Simulation summary

## Hf2Si2O5N2 (amorphous), reaction Si-N + HBr → Si-Br + H-N of one molecule with one Si-N bond, at one 1.78 Å bond picked for a low transition state, with the attacked Si bonded to 2 O and 2 N, and the leaving N to 1 Si and 3 Hf at angles of 98°, 112° and 136° to the bond, at the transition state
r2SCAN+rVV10 results
remark: a learned potential made the glass; other bonds change too; the highest of 2 saddles; a higher saddle may lie on the way
q_Bader(attacked Si): 3.05 e
q_Bader(leaving N): -1.84 e
Bader charge of the bromine from the molecule: -0.62 e
Bader charge of the transferred hydrogen: 0.45 e

## La2Si2O7 (amorphous), reaction Si-O + NH3 → Si-NH2 + H-O of one molecule with one Si-O bond, at one 1.64 Å bond picked for a low product, with the attacked Si bonded to 4 O, and the leaving O to 1 Si and 2 La at angles of 86° and 165° to the bond, in the product
r2SCAN+rVV10 results
remark: a learned potential made the glass; other bonds change too
q_Bader(attacked Si): 3.19 e
q_Bader(leaving O): -1.36 e
Bader charge of the nitrogen from the molecule: -1.65 e
Bader charge of the transferred hydrogen: 0.64 e

## amorphous hydrogenated silicon carbide (a-SiC:H) containing 42 at.% hydrogen (Si40C44H60 model), reaction Si-CH3 + H2S → Si-SH + CH4 of one molecule with one Si-CH3 bond, at one 1.85 Å bond picked for a low transition state, with the attacked Si bonded to 4 C, and the leaving C to 3 H and 1 Si at angles of 105°, 111° and 116° to the bond, at the transition state
r2SCAN+rVV10 results
remark: the glass is a bond-switching model
q_Bader(attacked Si): 2.70 e
q_Bader(leaving C): -0.42 e
Bader charge of the sulfur from the molecule: -0.49 e
Bader charge of the transferred hydrogen: 0.06 e

## densified a-SiO2, reaction Si-O + NH3 → Si-NH2 + H-O of one molecule with one Si-O bond, pre-reaction complex at a representative 1.62 Å Si–O bond, attacked Si coordinated by 4 O, leaving O by 2 Si at 137° to that bond
r2SCAN+rVV10 results
remark: the glass is a bond-switching model; other bonds change too
q_Bader(attacked Si): 3.27 e
q_Bader(leaving O): -1.63 e
Bader charge of the nitrogen from the molecule: -1.45 e
Bader charge of the transferred hydrogen: 0.51 e

## silicon-rich amorphous SiN:H network in which H makes up 13% of the atoms (Si52N56H16 cell), reaction Si-Si + NH3 → Si-NH2 + H-Si of one molecule with one Si-Si bond, at one 2.36 Å bond picked as typical, with the attacked Si bonded to 1 H, 2 N and 1 Si, and the leaving Si to 3 N and 1 Si at angles of 104°, 107° and 116° to the bond, with the molecule beside it, before it reacts
r2SCAN+rVV10 results
remark: the glass is a bond-switching model
q_Bader(attacked Si): 2.52 e
q_Bader(leaving Si): 2.08 e
Bader charge of the nitrogen from the molecule: -1.38 e
Bader charge of the transferred hydrogen: 0.41 e

## a-SiOₓ (x = 1.5, Si44O66 model), reaction Si-O + HCl → Si-Cl + H-O of one molecule with one Si-O bond, at one 1.66 Å bond picked for a low transition state, with the attacked Si bonded to 2 O and 2 Si, and the leaving O to 2 Si at an angle of 145° to the bond, before the molecule comes
r2SCAN+rVV10 results
remark: the glass is a bond-switching model
q_Bader(attacked Si): 1.66 e
q_Bader(leaving O): -1.64 e